First-principles data

C32H26CuN8O10 (P-1) | r2SCAN+rVV10 | energy separation between the spin-up and spin-down valence band maxima: 0.40 eV | width of the fully spin-polarized energy window above the CBM: 0.35 eV
Cr5GeB2 (I4/mcm, #140) | DFT (r2SCAN) | volume dependence of the magnetic moment, ∂ln m/∂ln V: 2.35 | modulus of hydrostatic compression: 149 GPa